Calculated properties

r²SCAN run on omega-phase Zr, dilute Mg dopant (remark: it replaces Zr) finished: heat of solution from its element = 0.20 eV, heat of solution at saturation = 0.25 eV, change of volume = -4.6 Å³ per solute atom
r²SCAN run on Hf-Rh-Ga compound HfRhGa (P-62m), dilute Si dopant (remark: it replaces Ga; with a chemical potential of -0.73 eV for the replaced atom) finished: heat of solution from its element = -1.15 eV
r²SCAN run on Ti-Pt compound TiPt8 (I4/mmm), dilute Si dopant (remark: it replaces Ti; with a chemical potential of -4.39 eV for the replaced atom) finished: heat of solution from its element = -1.40 eV
r²SCAN run on Hf3Al3N (Fd-3m), dilute La solute (remark: it replaces Hf; with a chemical potential of -0.44 eV for the replaced atom) finished: heat of solution from its element = 1.74 eV
r²SCAN run on monoclinic Nb6C5, dilute Si dopant (remark: it replaces C; with a chemical potential of -1.19 eV for the replaced atom) finished: heat of solution from its element = 1.88 eV
r²SCAN run on alpha-ZrSi, dilute Mn dopant (remark: it replaces Zr; with a chemical potential of -1.95 eV for the replaced atom) finished: heat of solution from its element = 0.49 eV
r²SCAN run on L12 Ni3Si, dilute As dopant (remark: it replaces Si; with a chemical potential of -1.75 eV for the replaced atom) finished: heat of solution from its element = -0.55 eV
r²SCAN run on δ-AuSn (P6_3/mmc), dilute Te dopant (remark: it replaces Sn; with a chemical potential of -0.26 eV for the replaced atom) finished: heat of solution from its element = 0.15 eV
r²SCAN run on Y3Cu4Ge4 (Immm), dilute Co solute (remark: it replaces Cu; with a chemical potential of -0.33 eV for the replaced atom) finished: heat of solution from its element = 0.01 eV
r2SCAN+rVV10 run on La-Hf-Bi compound La3HfBi5 (P6_3/mcm), dilute Y dopant (remark: it replaces La; with a chemical potential of -2.76 eV for the replaced atom) finished: heat of solution from its element = -2.03 eV
r²SCAN run on Bi2Ir2O7 pyrochlore, dilute V dopant (remark: it replaces Ir; with a chemical potential of -0.69 eV for the replaced atom) finished: heat of solution from its element = -5.58 eV
r²SCAN run on Nb3B3C (Cmcm), dilute O_C center (remark: with a chemical potential of -0.18 eV for the replaced atom) finished: heat of solution from its element = -2.83 eV
r²SCAN run on α-WB (I4_1/amd), dilute Cu dopant (remark: it replaces W; with a chemical potential of -0.41 eV for the replaced atom) finished: heat of solution from its element = 1.22 eV
r²SCAN run on La-Ru-In compound La9Ru4In5 (I4/mmm), dilute Cu dopant (remark: it replaces Ru; with a chemical potential of -0.2 eV for the replaced atom) finished: heat of solution from its element = 0.15 eV
r²SCAN run on fcc Al, dilute Ir dopant (remark: it replaces Al) finished: heat of solution from its element = -2.07 eV, heat of solution at saturation = 0.95 eV, change of volume = -7.6 Å³ per solute atom, strongest binding with a neighbouring vacancy = 0.06 eV
r²SCAN run on C49 TiSi2 (Cmcm), dilute Ru dopant (remark: it replaces Si; with a chemical potential of -0.05 eV for the replaced atom) finished: heat of solution from its element = 0.06 eV